Computed values

Cr4Ni15Zn (space group P4/mmm) by r2SCAN meta-GGA => states at the Fermi level per eV per atom of its element (Cr 3d) 1.11, states at the Fermi level per eV per atom of its element (Ni 3d) 0.96, states at the Fermi level per eV per atom of its element (Zn 3d) 0.013